## GaN (gallium nitride), manganese-vacancy pair (Mn(Ga)–V(Ga)), charge -3, spin 2, about Cs symmetry, nucleus: N with 1 Mn at 1.83 Å and 2 Ga at 1.87 Å, 1.83 Å from the atom with the most spin
r²SCAN on HSE06 geometries results
remark: may be spin-contaminated
¹⁴N quadrupole coupling constant e²qQ/h: -1.71 MHz
spin density integrated over the atom's Voronoi cell: -0.158 electrons

## wurtzite AlN (P63mc), Y on Al's site next to Y on Al's site, charge -1, spin 1/2, about Cs symmetry, nucleus: N with 3 Al at 1.82 to 1.86 Å and 1 Y at 2.17 Å, 2.17 Å from the atom with the most spin, mean of 2 alike
r²SCAN on HSE06 geometries results
¹⁴N quadrupole coupling constant e²qQ/h: -1.29 MHz
spin density integrated over the atom's Voronoi cell: 0.035 electrons